Simulation summary

We ran r2SCAN+rVV10 on P42/mnm MgF2(100) on P4mm BaTiO3(100) and found that its separation work is 0.639 J/m2, its smallest cross-interface atomic separation is 1.96 Å and its interface dipole is 0.639 eV.
When cubic BN(110) deposited on orthorhombic Na2PtO2(001) is calculated with r2SCAN+rVV10, the separation work is 0.530 J/m2, the smallest cross-interface atomic separation is 2.48 Å and the interface dipole is 0.980 eV.
When cubic PtAl(100) deposited on cubic PdCu3(110) is calculated with r2SCAN+rVV10, the separation work is 2.88 J/m2, the smallest cross-interface atomic separation is 2.34 Å and the interfacial contact potential is 0.161 eV.
When Imm2 Cu2SnTe3(010) on F-43m AlAs(100) is calculated with r2SCAN+rVV10 (remark: this method failed a lab check: work of separation), the separation work is 1.28 J/m2.
When tetragonal GeO2(100) deposited on tetragonal SnO2(110) is calculated with r2SCAN+rVV10, the separation work is 1.21 J/m2, the smallest cross-interface atomic separation is 1.81 Å and the interface dipole is 0.602 eV.
We ran r2SCAN+rVV10 on orthorhombic MgGeN2(010) deposited on cubic Si(110) and found that its separation work is 2.74 J/m2, its smallest cross-interface atomic separation is 1.76 Å and its interface dipole is -1.19 eV.
When scheelite-type SrZnF4(101) deposited on cubic Ge(111), lattice match 3 is calculated with r2SCAN+rVV10, the separation work is 1.10 J/m2, the smallest cross-interface atomic separation is 1.83 Å and the interface dipole is 0.529 eV.
We ran r2SCAN+rVV10 on the bixbyite-structured Sc2O3(110)/CuZn(110) interface (remark: this method failed a lab check: a work of adhesion's change between two substrates) and found that its ideal work of separation (W_sep) is 0.960 J/m2, its Wad (capped at 2γ_metal) is 0.957 J/m2 and its contact angle (CA) is 114 deg.
When cubic RuAl(110) deposited on cubic Mo3Ga(110) is calculated with r2SCAN+rVV10, the separation work is 5.05 J/m2, the smallest cross-interface atomic separation is 2.49 Å and the interfacial contact potential is 0.876 eV.
When antiperovskite Ti3AlC(100) deposited on NiAs-type RhTe(10-10) is calculated with r2SCAN+rVV10, the separation work is 2.65 J/m2, the smallest cross-interface atomic separation is 2.43 Å and the interfacial contact potential is -0.963 eV.
We ran r2SCAN+rVV10 on monoclinic Ag2ZnSiO4(010) deposited on tetragonal SrO2(001) and found that its separation work is 0.755 J/m2, its smallest cross-interface atomic separation is 2.08 Å and its interface dipole is 1.22 eV.
We ran r2SCAN+rVV10 on I4/mcm Ni2B(101) on P-6m2 MoP(10-10) and found that its separation work is 3.55 J/m2, its smallest cross-interface atomic separation is 1.98 Å and its interfacial contact potential is -0.393 eV.
When P63/mcm Nb5N6(0001) on Fm-3m Au(111) is calculated with r2SCAN+rVV10, the separation work is 2.64 J/m2, the smallest cross-interface atomic separation is 2.86 Å and the interfacial contact potential is -1.71 eV.
We ran r2SCAN+rVV10 on tetragonal TiAl(110) deposited on tetragonal HfO2(001) (remark: this method failed a lab check: work of separation) and found that its separation work is 1.73 J/m2.
We ran r2SCAN+rVV10 on trigonal BaMg2As2(0001) deposited on half-Heusler LiZnP(110) and found that its separation work is 0.903 J/m2, its smallest cross-interface atomic separation is 2.49 Å and its interface dipole is -0.296 eV.
We ran r2SCAN+rVV10 on spinel Mg2GeO4(110) deposited on hexagonal Ba4Ta2O9(10-10), lattice match 2 and found that its separation work is 1.06 J/m2, its smallest cross-interface atomic separation is 1.87 Å and its interface dipole is 0.800 eV.
We ran r2SCAN+rVV10 on C15 PrMg2(110) deposited on β′-NbRu(101) and found that its separation work is 2.85 J/m2, its smallest cross-interface atomic separation is 2.64 Å and its interfacial contact potential is -0.904 eV.
When P-3m1 Ge2Sb2Te5(0001) on R-3m Bi2Te3(0001) is calculated with r2SCAN+rVV10, the separation work is 0.326 J/m2, the smallest cross-interface atomic separation is 3.82 Å and the interface dipole is 0.109 eV.
We ran r2SCAN+rVV10 on delafossite CuCrO2(1-102) deposited on cubic InP(100) and found that its separation work is 0.901 J/m2, its smallest cross-interface atomic separation is 2.17 Å and its interface dipole is -0.0698 eV.
When α-Ge3N4(10-10) deposited on cubic AlAs(110) is calculated with r2SCAN+rVV10, the separation work is 2.43 J/m2, the smallest cross-interface atomic separation is 1.83 Å and the interface dipole is 0.110 eV.
When fcc Pt(100) deposited on orthorhombic TiP2S6(100), lattice match 2 is calculated with r2SCAN+rVV10 (remark: this method failed a lab check: work of separation), the separation work is 1.96 J/m2.
We ran r2SCAN+rVV10 on cubic ScPd3(110) deposited on α-Ga(001) and found that its separation work is 3.41 J/m2, its smallest cross-interface atomic separation is 2.45 Å and its interfacial contact potential is 0.280 eV.
We ran r2SCAN+rVV10 on antifluorite Na2O(111) deposited on hexagonal ZnO(0001)B, lattice match 2 and found that its separation work is 1.82 J/m2 and its smallest cross-interface atomic separation is 1.81 Å.
We ran r2SCAN+rVV10 on orthorhombic In4Te3(100) deposited on rhombohedral RbErS2(10-14) and found that its separation work is 0.553 J/m2, its smallest cross-interface atomic separation is 2.59 Å and its interface dipole is 1.46 eV.
When hexagonal Hf2S(0001) deposited on tetragonal ZnP2(001) is calculated with r2SCAN+rVV10 (remark: this method failed a lab check: work of separation), the separation work is 2.57 J/m2.
We ran r2SCAN+rVV10 on Pca21 ZrO2(110) on P2/c Lu2WO6(001) and found that its separation work is 3.56 J/m2, its smallest cross-interface atomic separation is 1.90 Å and its interface dipole is -0.140 eV.
We ran r2SCAN+rVV10 on Fm-3m CdF2(110) on I-42d AgAlS2(110), fit 3 and found that its separation work is 1.27 J/m2, its smallest cross-interface atomic separation is 1.71 Å and its interface dipole is -1.47 eV.
We ran r2SCAN+rVV10 on cubic CaS(100) deposited on trigonal Pr2O2S(01-11) and found that its separation work is 1.04 J/m2, its smallest cross-interface atomic separation is 2.31 Å and its interface dipole is 0.0259 eV.
When R-3m HgIn(01-12) on P63/mmc Ti3Al(10-10) is calculated with r2SCAN+rVV10, the separation work is 2.51 J/m2, the smallest cross-interface atomic separation is 2.74 Å and the interfacial contact potential is 0.516 eV.
We ran r2SCAN+rVV10 on rhombohedral LiPb(11-20) deposited on cubic KZnF3(110), lattice match 2 (remark: this method failed a lab check: work of separation) and found that its separation work is 0.689 J/m2.
When 2L-CrBr3 is calculated with r2SCAN+rVV10, the interfacial work of separation is 0.206 J/m2, the interfacial shear stiffness is 10.3 GPa/nm and the gap between the layers' outermost nuclei is 3.26 Å.
When monoclinic As2Se3(010) deposited on rhombohedral Sr2NBr(10-14) is calculated with r2SCAN+rVV10, the separation work is 0.531 J/m2, the smallest cross-interface atomic separation is 3.09 Å and the interface dipole is 1.12 eV.